PBEsol on rescaled r²SCAN geometries gives the Cu_Ni–O_Ni pair (with O off-center) in NiAl [Pm-3m] (isostructural with CsCl, 108 atomic sites per supercell) (remark: not checked against measurements; may include binding to the vacancy beside O; only an order of magnitude, with no vibrational entropy) a log₁₀ K_pair at 100 °C (dilute-limit equilibrium ratio of pair concentration to the product of isolated-solute concentrations, all per host atom) of 1.6 and a log₁₀ K_pair at 400 °C (dilute-limit equilibrium ratio of pair concentration to the product of isolated-solute concentrations, all per host atom) of 1.5.
r2SCAN meta-GGA gives a pair of substitutional molybdenum atoms on the Cu sublattice of Cu [Fm-3m] (supercell size: 108 sites) (remark: not checked against measurements; the interaction reaches far, so further shells and periodic images may matter; only an order of magnitude, with no vibrational entropy) a log₁₀ K_pair at 100 °C (dilute-limit equilibrium ratio of pair concentration to the product of isolated-solute concentrations, all per host atom) of 16.1 and a log₁₀ K_pair at 400 °C (dilute-limit equilibrium ratio of pair concentration to the product of isolated-solute concentrations, all per host atom) of 9.3.
r2SCAN meta-GGA predicts that the Si_Mo + O_i defect complex in Mo [Im-3m] (supercell size: 108 sites) (remark: not checked against measurements; the interaction reaches far, so further shells and periodic images may matter; only an order of magnitude, with no vibrational entropy) has a log₁₀ K_pair at 100 °C (dilute-limit equilibrium ratio of pair concentration to the product of isolated-solute concentrations, all per host atom) of 12.1 and a log₁₀ K_pair at 400 °C (dilute-limit equilibrium ratio of pair concentration to the product of isolated-solute concentrations, all per host atom) of 6.8.
r2SCAN meta-GGA gives a pair of substitutional arsenic atoms on the Si sublattice of NiSi [Pnma] (isostructural with MnP, 96 atomic sites per supercell) (remark: not checked against measurements; only an order of magnitude, with no vibrational entropy) a log₁₀ K_pair at 100 °C (dilute-limit equilibrium ratio of pair concentration to the product of isolated-solute concentrations, all per host atom) of 1.0 and a log₁₀ K_pair at 400 °C (dilute-limit equilibrium ratio of pair concentration to the product of isolated-solute concentrations, all per host atom) of 0.9.
r2SCAN meta-GGA gives the Cu_Rh + N_i defect complex in Rh [Fm-3m] (supercell size: 108 sites) (remark: not checked against measurements; only an order of magnitude, with no vibrational entropy) a log₁₀ K_pair at 100 °C (dilute-limit equilibrium ratio of pair concentration to the product of isolated-solute concentrations, all per host atom) of 3.5 and a log₁₀ K_pair at 400 °C (dilute-limit equilibrium ratio of pair concentration to the product of isolated-solute concentrations, all per host atom) of 2.5.
RPBE on rescaled r²SCAN geometries predicts that the Ni_Ru + O_i defect complex in Ru [P63/mmc] (supercell size: 96 sites) (remark: not checked against measurements; only an order of magnitude, with no vibrational entropy) has a log₁₀ K_pair at 100 °C (dilute-limit equilibrium ratio of pair concentration to the product of isolated-solute concentrations, all per host atom) of 8.4 and a log₁₀ K_pair at 400 °C (dilute-limit equilibrium ratio of pair concentration to the product of isolated-solute concentrations, all per host atom) of 4.6.
PBEsol on rescaled r²SCAN geometries gives the Mn_Ir + H_i defect complex in Ir [Fm-3m] (supercell size: 108 sites) (remark: not checked against measurements; only an order of magnitude, with no vibrational entropy) a log₁₀ K_pair at 100 °C (dilute-limit equilibrium ratio of pair concentration to the product of isolated-solute concentrations, all per host atom) of 3.0 and a log₁₀ K_pair at 400 °C (dilute-limit equilibrium ratio of pair concentration to the product of isolated-solute concentrations, all per host atom) of 2.2.
RPBE on rescaled r²SCAN geometries gives the Mn-Mn pair (Mn on Cu's site) in CuAl2 [I4/mcm] (θ phase structure, 96-site supercell) (remark: not checked against measurements; the functionals find different magnetic states; only an order of magnitude, with no vibrational entropy) a log₁₀ K_pair at 100 °C (dilute-limit equilibrium ratio of pair concentration to the product of isolated-solute concentrations, all per host atom) of 3.7 and a log₁₀ K_pair at 400 °C (dilute-limit equilibrium ratio of pair concentration to the product of isolated-solute concentrations, all per host atom) of 2.3.